Simulation summary

Formula  Space group  Case  Method  Remark  N_p↑ − N_p↓ in the atom's PAW sphere [electrons]
α-quartz germanium dioxide  -  defect pair of a H interstitial and an Y atom occupying a Ge lattice site (H_i–Y_Ge), charge +1, spin 1/2, about C1 symmetry, nucleus: O with 1 Ge at 1.79 Å and 1 Y at 3.03 Å, with the most spin  HSE06  a lower, rearranged state exists  0.744
HZO  Pc  Ag atom occupying a Hf lattice site (AgHf), polar orthorhombic phase, Hf and Zr in alternate (001) planes, charge +1, spin 1, about C1 symmetry, nucleus: O with 2 Hf at 2.09 to 2.13 Å, 1 O at 2.19 Å and 1 Zr at 2.20 Å, 6.3 Å from the atom with the most spin  HSE06  a lower, rearranged state exists  0.306